otherwise clean Si(001)-(2×1) with a Ge top layer, reaction SiHCl* → SiCl* + H* (decomposition of an adsorbed fragment; the group's H moves to a surface Ge atom that is bonded to its site) bridging neighbouring atoms of two dimers in one row (Ge and Ge), lateral cell area of 2.36 nm² by r2SCAN+rVV10 (remark: a state with two lone dangling bonds may have a lower, spin-polarized form) → r(H-Ge), bond formed, in the product geometry 1.54 angstrom